Simulation summary

With HSEsol, we obtain for lutetium oxyselenide [#164] a volume of 16 Å³/atom.
Calculations on PtZn2Ga [#194] with DFT (LDA) (remark: doubtful: the k-mesh, or the interpolation on it, may be too coarse) yield a density of states within about 0.2 eV of the Fermi level of 0.219 states/eV per atom.
Calculations on CsLaS2 [#166] ((11-20) plane strained biaxially by +1.6%, remaining dimensions unchanged) with DFT-PBEsol (remark: doubtful) yield a hole mass (harmonic mean over directions) of 0.828 m_e.
With DFT (LDA), we obtain for rock-salt YN [Fm-3m] (-0.5% biaxial strain in the (111) plane) an energy relative to the unstrained cell of 0.850 meV/atom and a mean in-plane stress, positive in tension of -1.971 GPa.